Computed values

Formula, Symmetry, Case, Functional, Density of electronic states g(E) within roughly 0.4 eV on either side of the Fermi level [states/eV per atom]
intermetallic Ag5In3, "P3m1, trigonal", "nickel substitutional on silver (site 3 of 5), 1 of 20 replaced", r2SCAN+rVV10, 0.370